Calculated properties

At the DFT (r2SCAN) level, the point defect Cd_Pd (next to 4 Hf and 8 Pd) in Pd6HfSc (P4/mmm, No. 123) (substituted fraction x = 1/24) (remark: doubtful) shows an energy of substitution of 0.81 eV.

At the vdW-DF3-opt1 level, the (010) surface of LaScC (Pmmn) (18.3 Å film) shows a WF of 2.93 eV.

At the SOGGA11 level, the point defect V_Zn⁰ (next to 8 La, 2 Pt and 4 Zn) in Zn5PtLa6 (C2/m, No. 12) (36-atom host supercell) shows an average DOS within approximately ±0.4 eV of the Fermi level of 0.914 states/eV per atom.

According to DFT-PBEsol, IrV5 (Cmmm, No. 65) has a θ_D^el of 438.8 K.